Simulation summary

HSE06 on r2SCAN geometries predicts that a Ga atom (neighbours O at 1.85, 1.87 and 1.87 Å; H at 1.61 Å; nearest metal Ga at 2.79 Å; 1.61 Å from the defect) at an O vacancy holding one H (charge 0; as H on metal; the missing O was bonded to 2 Ga and 1 Zn; nearest metals Ga at 1.6 Å, Ga at 1.8 Å, Zn at 2.2 Å, Ga at 2.9 Å and Ga at 3.1 Å) in amorphous Ga-Zn mixed oxide with a molar Ga-to-Zn ratio of 5:1 (remark: a learned potential made the glass; it may ionize in a larger cell; this form is never the stable one in HSE06) has an integrated s spin density within the atom's PAW sphere of -0.009 electrons, a p-orbital spin population in the atom's PAW sphere of 0.008 electrons and a local d spin magnetization in the PAW sphere of 0.020 electrons.
LAK on r2SCAN geometries predicts that a Ga atom (neighbours O at 1.86, 1.88 and 1.91 Å; nearest metal Zn at 2.81 Å; 1.92 Å from the defect) with the most spin in its sphere at an O vacancy (charge +1; the missing O was bonded to 2 Ga and 1 Zn; nearest metals Ga at 1.9 Å, Zn at 2.3 Å, Ga at 2.4 Å, Ga at 2.9 Å and Ga at 3.3 Å) in amorphous Ga-Zn mixed oxide with a molar Ga-to-Zn ratio of 2:1 (remark: a learned potential made the glass; this form is never the stable one in HSE06) has an integrated s spin density within the atom's PAW sphere of 0.136 electrons, a p-orbital spin population in the atom's PAW sphere of 0.109 electrons and a local d spin magnetization in the PAW sphere of 0.004 electrons.
HSE06 on r2SCAN geometries predicts that a Ga atom (neighbours O at 1.80, 1.82, 1.91 and 1.92 Å; nearest metal In at 3.10 Å; 4.67 Å from the defect) at an O vacancy (charge +1; the missing O was bonded to 1 In, 1 Ga and 2 Zn; nearest metals In at 1.9 Å, Zn at 2.3 Å, Zn at 2.4 Å, Ga at 2.7 Å and Zn at 3.6 Å) in amorphous InGaZnO4 of low density (5.24 g/cm³) (remark: a learned potential made the glass; this form is never the stable one in HSE06) has an integrated s spin density within the atom's PAW sphere of 0.005 electrons, a p-orbital spin population in the atom's PAW sphere of 0.004 electrons and a local d spin magnetization in the PAW sphere of 0.001 electrons.
HSE06 on r2SCAN geometries predicts that an O atom (neighbours Ga at 1.83 Å (which has 3 O), In at 2.16 Å (5 O), In at 2.21 Å (6 O); 2.78 Å from the defect) at an O vacancy (charge +1; the missing O was bonded to 1 In, 1 Ga and 1 Zn; nearest metals Ga at 1.9 Å, In at 2.1 Å, Zn at 2.1 Å, Zn at 3.4 Å and Ga at 3.5 Å) in amorphous In-Ga-Zn-O (In:Ga:Zn = 1:2:1) (remark: a learned potential made the glass; this form is never the stable one in HSE06) has an integrated s spin density within the atom's PAW sphere of 0.008 electrons and a p-orbital spin population in the atom's PAW sphere of 0.096 electrons.
r2SCAN predicts that a Zn atom (neighbours O at 1.87, 1.91 and 2.07 Å; nearest metal In at 2.93 Å; 2.19 Å from the defect) at an O vacancy (charge +1; the missing O was bonded to 2 In, 1 Ga and 1 Zn; nearest metals In at 2.1 Å, Zn at 2.2 Å, In at 2.4 Å, Ga at 3.0 Å and Zn at 3.1 Å) in amorphous In-Ga-Zn-O (In:Ga:Zn = 1:3:2) (remark: a learned potential made the glass; this form is never the stable one in HSE06) has an integrated s spin density within the atom's PAW sphere of 0.039 electrons, a p-orbital spin population in the atom's PAW sphere of 0.037 electrons and a local d spin magnetization in the PAW sphere of 0.008 electrons.
HSE06 on r2SCAN geometries gives a Zn atom (neighbours O at 1.98, 2.02, 2.07 and 2.11 Å; H at 1.78 Å; nearest metal Zn at 2.94 Å; 1.78 Å from the defect) at interstitial H (charge 0; as H on metal; nearest metals Zn at 1.7 Å, Zn at 1.8 Å, Zn at 3.1 Å, Zn at 3.3 Å and Ga at 3.3 Å) in amorphous Ga-Zn oxide (Ga:Zn = 1:5) (remark: a learned potential made the glass; the structure isn't a minimum in HSE06; this form is never the stable one in HSE06) an integrated s spin density within the atom's PAW sphere of -0.016 electrons, a p-orbital spin population in the atom's PAW sphere of -0.011 electrons and a local d spin magnetization in the PAW sphere of 0.069 electrons.
r2SCAN gives a Zn atom (neighbours O at 1.89, 1.91 and 2.01 Å; nearest metal Zn at 2.76 Å; 2.25 Å from the defect) at an O vacancy (charge +1; the missing O was bonded to 1 Ga and 3 Zn; nearest metals Ga at 1.6 Å, Zn at 2.3 Å, Zn at 2.4 Å, Zn at 2.5 Å and Ga at 3.5 Å) in amorphous Ga-Zn oxide (Ga:Zn = 1:2) (remark: a learned potential made the glass; this form is never the stable one in HSE06) an integrated s spin density within the atom's PAW sphere of 0.021 electrons, a p-orbital spin population in the atom's PAW sphere of 0.035 electrons and a local d spin magnetization in the PAW sphere of 0.016 electrons.
LAK on r2SCAN geometries gives an In atom (neighbours O at 2.05, 2.14, 2.14, 2.15, 2.44 and 2.54 Å; nearest metal Ga at 2.94 Å; 4.66 Å from the defect) at an O vacancy (charge +1; the missing O was bonded to 3 Ga; nearest metals Ga at 1.8 Å, Ga at 2.2 Å, Ga at 2.2 Å, Ga at 2.7 Å and Ga at 3.4 Å) in amorphous In-Ga mixed oxide with a molar In-to-Ga ratio of 1:5 (remark: a learned potential made the glass; this form is never the stable one in HSE06) an integrated s spin density within the atom's PAW sphere of 0.004 electrons, a p-orbital spin population in the atom's PAW sphere of 0.003 electrons and a local d spin magnetization in the PAW sphere of 0.002 electrons.
r2SCAN predicts that an O atom (neighbours Zn at 1.92 Å (which has 4 O), Zn at 1.97 Å (4 O), In at 2.09 Å (5 O), Zn at 2.19 Å (5 O); 2.55 Å from the defect) at interstitial H (charge 0; as H on metal; nearest metals Zn at 1.7 Å, Zn at 1.8 Å, In at 2.4 Å, Zn at 3.2 Å and In at 3.3 Å) in amorphous In-Zn mixed oxide with a molar In-to-Zn ratio of 1:1 (remark: a learned potential made the glass; the structure isn't a minimum in HSE06; this form is never the stable one in HSE06) has an integrated s spin density within the atom's PAW sphere of 0.003 electrons and a p-orbital spin population in the atom's PAW sphere of 0.133 electrons.
LAK on r2SCAN geometries predicts that an O atom (neighbours In at 2.04 Å (which has 4 O), In at 2.20 Å (5 O), In at 2.36 Å (5 O), In at 2.47 Å (6 O); 2.14 Å from the defect) at an O vacancy (charge +1; the missing O was bonded to 2 In and 1 Ga; nearest metals In at 1.7 Å, Ga at 2.0 Å, In at 2.3 Å, In at 3.0 Å and In at 3.4 Å) in amorphous In-Ga-Zn-O (In:Ga:Zn = 3:1:1) (remark: a learned potential made the glass; it may ionize in a larger cell; this form is never the stable one in HSE06) has an integrated s spin density within the atom's PAW sphere of 0.007 electrons and a p-orbital spin population in the atom's PAW sphere of 0.047 electrons.
r2SCAN predicts that a Zn atom (neighbours O at 1.87, 1.96, 2.01 and 2.07 Å; nearest metal Ga at 2.76 Å; 3.25 Å from the defect) at interstitial H (charge 0; as H on metal; nearest metals Zn at 1.8 Å, Zn at 1.9 Å, Zn at 3.0 Å, Ga at 3.2 Å and Zn at 3.3 Å) in amorphous Ga-Zn mixed oxide with a molar Ga-to-Zn ratio of 1:1 (remark: a learned potential made the glass; the structure isn't a minimum in HSE06; this form is never the stable one in HSE06) has an integrated s spin density within the atom's PAW sphere of -0.001 electrons, a p-orbital spin population in the atom's PAW sphere of -0.001 electrons and a local d spin magnetization in the PAW sphere of 0.006 electrons.
r2SCAN predicts that a Ga atom (neighbours O at 1.81, 1.83, 1.84 and 2.02 Å; nearest metal Ga at 2.88 Å; 4.67 Å from the defect) at an O vacancy holding one H (charge 0; as H on metal; the missing O was bonded to 3 Ga; nearest metals Ga at 1.8 Å, Ga at 2.0 Å, Ga at 2.6 Å, Ga at 2.7 Å and Ga at 3.0 Å) in non-crystalline Ga2O3 (remark: a learned potential made the glass; it may ionize in a larger cell; this form is never the stable one in HSE06) has an integrated s spin density within the atom's PAW sphere of 0.009 electrons, a p-orbital spin population in the atom's PAW sphere of 0.008 electrons and a local d spin magnetization in the PAW sphere of 0.003 electrons.